{"compound": "Pb2O3", "system": "(001) thin film, about 9 Å thick, with Si for the outermost Pb", "method": "PBEsol", "mean distance to the nearest neighbour [Å]": 2.039, "height between the outermost atoms [Å]": 8.160, "distance from a replaced site to the nearest atom of the rest of the film [Å]": 1.566}
{"compound": "δ-Al3Ni2", "system": "substitutional copper on the aluminum site (Cu_{Al}) (6-fold site), 1 in 18", "method": "PBEsol", "remark": "doubtful", "substitution energy [eV]": 1.54}
{"compound": "tetragonal Pd5AuCu2", "space_group": "I4/mmm", "system": "substitutional silver on the copper site (Ag_{Cu}), 1 in 8", "method": "PBEsol", "density of states within about 0.4 eV of the Fermi level [states/eV per atom]": 0.892}
{"compound": "NaNiO2", "space_group": "P21/c", "system": "(010) surface, 4.5 Å film", "method": "r2SCAN", "magnetic moment [μB per atom]": 0.25}
{"compound": "cubic Sc2ZnO4", "space_group": "Fd-3m", "system": "substitutional gallium on the zinc site (Ga_{Zn}), 1 in 4", "method": "r2SCAN+D3(BJ)-ATM", "substitution energy [eV]": 1.14}
{"compound": "orthorhombic Mn2Fe2CoPd2Ni", "space_group": "Fmmm", "method": "MACE-MPA-0 (machine-learned potential)", "elastic Debye temperature [K]": 399.3}
{"compound": "BaW2O6", "space_group": "C2/m", "system": "Nb substituting for W, 1 in 8", "method": "PBEsol", "substitution energy [eV]": -1.78}
{"compound": "tetragonal Ba2NiN2(0 0 1)", "space_group": "I4/mmm", "system": "12.6 Å film", "method": "HSE06", "largest spin moment on one atom [μB]": 1.265}
{"compound": "monoclinic Cd2ZnSeTe2(0 1 0)", "space_group": "Cm", "system": "6.6 Å film", "method": "r2SCAN", "surface energy [J/m²]": 0.32}
{"compound": "Li2BaSiSSe3", "space_group": "Cm", "system": "Sb substituting for Se (site 1 of 2), 1 in 12", "method": "HSE06", "lattice constant a [Å]": 8.395, "lattice constant b [Å]": 9.736, "lattice constant c [Å]": 6.341, "mean distance from the doped site to its nearest neighbour [Å]": 2.503, "change in volume per atom [%]": 2.023}
{"compound": "monoclinic ScCu9In2", "space_group": "C2/m", "system": "neutral copper vacancy (V_{Cu}) (site 3 of 3), 36-atom cell", "method": "PBEsol", "density of states within about 0.4 eV of the Fermi level [states/eV per atom]": 0.483}
{"compound": "rhombohedral Ag3Cu2Al2", "space_group": "R3m", "method": "r2SCAN", "lattice constant a [Å]": 2.832, "lattice constant c [Å]": 45.83}
{"compound": "tetragonal La2Au2Ga(1 0 0)", "space_group": "P4/mbm", "system": "3.9 Å film", "method": "r2SCAN", "work function [eV]": 3.46}
{"compound": "rhombohedral Pd3Ge4(11-20)", "space_group": "R-3m", "system": "9.8 Å film", "method": "PBEsol", "density of states within about 0.2 eV of the Fermi level [states/eV per atom]": 0.374}
{"compound": "monoclinic Pd3Ni7", "space_group": "C2/m", "method": "PET-OMat-S (machine-learned potential)", "lowest optical phonon at the zone centre (negative if imaginary) [cm⁻¹]": 92.53}
{"compound": "AuCu3-type YbIn3(1 1 1)", "system": "10.5 Å film", "method": "MVS", "remark": "doubtful", "density of states within about 0.2 eV of the Fermi level [states/eV per atom]": 0.584}
{"compound": "AgCu4", "space_group": "P4/nmm", "system": "(100) surface, 10.8 Å film", "method": "HSE12s", "density of states within about 0.2 eV of the Fermi level [states/eV per atom]": 0.234}
{"compound": "TiTaC2", "space_group": "P4/mmm", "system": "neutral C vacancy (next to 2 Ta and 4 Ti), 32-atom cell, from the pure elements", "method": "r2SCAN", "formation energy [eV]": 1.05}
{"compound": "BaLa2Co", "space_group": "R3m", "method": "PBEsol", "elastic constant C13 [GPa]": 11.11, "elastic constant C33 [GPa]": 29.98, "elastic constant C44 [GPa]": 7.83, "Poisson's ratio (Hill average)": 0.319, "longitudinal speed of sound in a polycrystal [km/s]": 2.421, "transverse speed of sound in a polycrystal [km/s]": 1.250}
{"compound": "tetragonal NbVMo6", "space_group": "P4/mmm", "system": "substitutional tungsten on the molybdenum site (W_{Mo}) (site 2 of 3), 1 in 24", "method": "PBEsol", "substitution energy [eV]": -0.06}
{"compound": "tetragonal Pt₃Al", "space_group": "P4/mbm, no. 127", "system": "bismuth atom occupying an aluminum lattice site, 1 of 8 replaced", "method": "GAM", "density of states within about 0.4 eV of the Fermi level [states/eV per atom]": 0.563}
{"compound": "rhombohedral MgLaPt4Al2", "space_group": "R-3m", "method": "PBEsol", "formation energy [eV per atom]": -0.98}
{"compound": "D023 MgAg3(1 0 0)", "system": "4.1 Å film", "method": "r2SCAN", "remark": "doubtful", "density of states within about 0.2 eV of the Fermi level [states/eV per atom]": 0.441}
{"compound": "MnGeCl4", "space_group": "C2/m", "system": "neutral Cu interstitial, 36-atom cell, from the pure elements", "method": "HSE06", "remark": "doubtful: it includes the strain energy of another functional's geometry", "formation energy [eV]": 2.89}
{"compound": "tetragonal Pt2Si", "system": "substitutional zinc on the platinum site (Zn_{Pt}), 12.5% Zn", "method": "PBEsol+SOC", "density of states within about 0.4 eV of the Fermi level [states/eV per atom]": 0.347}
{"compound": "orthorhombic In5P3Sb2", "space_group": "Imm2", "method": "PET-OMat-S (machine-learned potential)", "volume [Å³ per atom]": 30.1}
{"compound": "arsenopyrite-type RhP2", "space_group": "P2_1/c", "method": "SevenNet-l3i5 (machine-learned potential)", "formation energy [eV per atom]": -0.67}
{"compound": "rhombohedral SrCu3(11-20)", "space_group": "R-3m", "system": "8.3 Å film", "method": "LDA (VWN)", "remark": "doubtful: it includes the strain energy of another functional's geometry", "surface energy [J/m²]": 1.18}
{"compound": "antifluorite Mg2Ge", "system": "substitutional bismuth on the magnesium site (Bi_{Mg}), 1 in 32", "method": "SevenNet-0 (machine-learned potential)", "substitution energy [eV]": 1.22}
{"compound": "cubic VRh7", "space_group": "Fm-3m", "system": "neutral vanadium vacancy (Vac_{V}), 32-atom cell, Rh-rich", "method": "r2SCAN", "formation energy [eV]": 0.70}
{"compound": "YbAu3", "space_group": "Pmmn", "system": "(100) surface, 7.4 Å film", "method": "HSE06", "theoretical band gap [eV]": 0.00}
{"compound": "trigonal Fe5Ge", "space_group": "P-3m1", "system": "neutral iron-on-germanium antisite (Fe_{Ge}), 36-atom cell", "method": "PBEsol", "density of states within about 0.4 eV of the Fermi level [states/eV per atom]": 0.866, "spin polarisation near the Fermi level [%]": -2.77, "net spin moment of the cell [μB]": 63.33, "largest spin moment on one atom [μB]": 2.395}